Simulation summary

According to HSE06 on r2SCAN geometries, a Zn atom (bonded to 4 O; 3.46 Å from the defect) at an O vacancy (charge +2; the missing O was bonded to 2 In and 2 Zn; nearest metals Zn at 2.2 Å, In at 2.4 Å, In at 2.4 Å, Ga at 3.0 Å and Zn at 3.5 Å) in amorphous InGaZnO4 (remark: such values missed their lab check; a learned potential made the glass; includes a lasting rearrangement of the glass) has a quadrupole coupling C_Q of ⁶⁷Zn of 33.6 MHz.